Task: estimate the PET-OMAD-S+D3(BJ) (machine-learned potential) result for rhombohedral ordered InAl0.5Ga0.5O3 (No. 146) (+1.6% biaxial strain in the (0001) plane).
Answer: strain energy 6.797 meV/atom and mean in-plane normal stress in the tension-positive convention 6.305 GPa